DFT results

With DFT-r2SCAN, we obtain for Li8PtO6 (R-3) a formation energy of -1.8 eV per atom.
With DFT-r2SCAN, we obtain for LaSiP3 (P21/c) a formation energy of -0.9 eV per atom.
Calculations on CaY3ScSi3 (P-31m) with DFT-PBEsol yield a formation energy of -0.7 eV per atom.
Calculations on CsK2As7P4 (P21/c) with r2SCAN+rVV10 yield a formation energy of -0.3 eV per atom.
Calculations on CsCu4Se3 (P4/mmm) with r2SCAN+rVV10 yield a formation energy of -0.5 eV per atom.
With HSE06+D3, we obtain for ThGeTe4 (Cmc21) a formation energy of -0.8 eV per atom.
With DFT-PBE, we obtain for Au2TlBi (P-6m2) a formation energy of 0.0 eV per atom.
Calculations on Ti2O3(CNO)2 (P-1) with rev-vdW-DF2 yield a formation energy of -1.2 eV per atom.
Calculations on AuTlAl4 (P4/mmm) with DFT-PBE yield a formation energy of 0.0 eV per atom.
With r2SCAN+D4, we obtain for ZrIrBi (F-43m) a formation energy of -0.8 eV per atom.
With DFT-r2SCAN, we obtain for Ba2AuTl (Fm-3m) a formation energy of -0.6 eV per atom.
Calculations on TlI2 (P-1) with r2SCAN+rVV10 yield a formation energy of -0.5 eV per atom.
Calculations on PbICl (P4/nmm) with r2SCAN+rVV10 yield a formation energy of -1.1 eV per atom.
As measured, NiP2 (C2/c) has a formation enthalpy of -40 kcal/mol (298 K). With r2SCAN+rVV10, we obtain for cubic NiP2 (Pa-3) a formation energy of -0.4 eV per atom.
Calculations on Rb3WO3F3 (R3) with DFT-r2SCAN yield a formation energy of -2.7 eV per atom.
Calculations on RhIrO4 (I41md) with DFT-r2SCAN yield a formation energy of -1.0 eV per atom.
Calculations on LiPb3 (Pm-3m) with DFT-r2SCAN yield a formation energy of -0.1 eV per atom.
Calculations on Ba2NiRhF (R3m) with r2SCAN+rVV10 yield a formation energy of -1.3 eV per atom.
Calculations on CsClF (I4/mmm) with DFT-r2SCAN yield a formation energy of -2.0 eV per atom.
With DFT-r2SCAN, we obtain for Pb2Bi2HgSe5 (R-3m) a formation energy of -0.5 eV per atom.
With DFT-r2SCAN, we obtain for Y2SeS2 (Immm) a formation energy of -2.3 eV per atom.
Calculations on Rb4ZrTe3Se (Pnma) with DFT-r2SCAN yield a formation energy of -1.3 eV per atom.
Calculations on Pd3HgTlSe2 (R-3m) with DFT-r2SCAN yield a formation energy of -0.4 eV per atom.
Calculations on ScZr2CTe (Cmcm) with DFT-r2SCAN yield a formation energy of -0.9 eV per atom.
With r2SCAN+rVV10, we obtain for PbNb6S8 (P-3) a formation energy of -1.2 eV per atom.
With r2SCAN+rVV10, we obtain for TlGaAs2 (Pmc21) a formation energy of -0.1 eV per atom.
With DFT-r2SCAN, we obtain for Cs2SrTa2O7 (C2/c) a formation energy of -2.9 eV per atom.
With DFT-r2SCAN, we obtain for LaRhSi2B (I4mm) a formation energy of -0.6 eV per atom.
Calculations on Li2PtSi (P4/nmm) with DFT-r2SCAN yield a formation energy of -0.6 eV per atom.
With DFT-r2SCAN, we obtain for BaSn4O2(BO3)2 (C2/c) a formation energy of -2.0 eV per atom.
With DFT-r2SCAN, we obtain for CaPt4Si4 (I4/m) a formation energy of -0.8 eV per atom.
With r2SCAN+rVV10, we obtain for AcPo (Fm-3m) a formation energy of -1.4 eV per atom.